Calculated properties

* C at the Σ3(111)[1-10] coherent twin boundary in fcc Rh, with 1.33 solute atoms per square nanometre: RPBE (remark: the same calculation in r2SCAN missed its lab check; the solute's site lies off the boundary plane) E_seg at the most stable site (reference: most stable site in bulk Rh, negative = bound) 0.00 eV